formula & symmetry & system & method & remark & result \\
\hline
TaN & P-62m, #189 & Ar at a vacancy trap on the N sublattice, Ar next to 5 Ta and 4 N & RPBE on rescaled r2SCAN geometries & not checked against measurements; the small cell strains the interstitial, raising its energy & vacancy trapping energy of interstitial argon neglecting zero-point energy (positive when trapping is favorable) 1.87 eV; E_b(Ar–vacancy) for interstitial Ar (positive = bound, incl. r²SCAN ZPE) 1.89 eV \\
PtAl2 & Fm-3m, #225 & Ar at a vacancy trap on the Pt sublattice, Ar next to 8 Al & PBEsol on rescaled r2SCAN geometries & not checked against measurements; the lowest interstitial has a host atom off its site, which may take a high barrier to reach; in the undisturbed crystal it would dissolve less, bind to vacancies much more strongly and perhaps move faster & vacancy trapping energy of interstitial argon neglecting zero-point energy (positive when trapping is favorable) 1.76 eV; E_b(Ar–vacancy) for interstitial Ar (positive = bound, incl. r²SCAN ZPE) 1.76 eV \\
IrAl & Pm-3m, #221 & Ar at a vacancy trap on the Ir sublattice, Ar next to 8 Al and 6 Ir & RPBE on rescaled r2SCAN geometries & not checked against measurements; the real crystal is probably full of vacancies, unlike this ideal one; the small cell strains the interstitial, raising its energy & vacancy trapping energy of interstitial argon neglecting zero-point energy (positive when trapping is favorable) 6.57 eV; E_b(Ar–vacancy) for interstitial Ar (positive = bound, incl. r²SCAN ZPE) 6.59 eV \\
Ti2N & P42/mnm, #136 & Ar at a vacancy trap on the N sublattice, Ar next to 6 Ti & PBEsol on rescaled r2SCAN geometries & not checked against measurements & vacancy trapping energy of interstitial argon neglecting zero-point energy (positive when trapping is favorable) 1.41 eV; E_b(Ar–vacancy) for interstitial Ar (positive = bound, incl. r²SCAN ZPE) 1.40 eV \\
Ru2Al3 & I4/mmm, #139 & Ar at a vacancy trap on the Ru sublattice, Ar next to 9 Al and 5 Ru & r²SCAN & not checked against measurements; the small cell strains the interstitial, raising its energy & vacancy trapping energy of interstitial argon neglecting zero-point energy (positive when trapping is favorable) 4.98 eV; E_bind(Ar_i–vacancy) incl. ZPE (attraction positive) 4.99 eV \\